Computed values

HSE06 run on C6H16Cl2N4O10 (space group No. 14) finished: theoretical least direct gap = 5.34 eV, theoretical band gap with spin-orbit coupling = 5.34 eV
HSE06 run on Pb3(AsO4)2 (space group No. 14) finished: theoretical least direct gap = 4.74 eV, theoretical band gap with spin-orbit coupling = 4.42 eV, theoretical least direct gap with spin-orbit coupling = 4.44 eV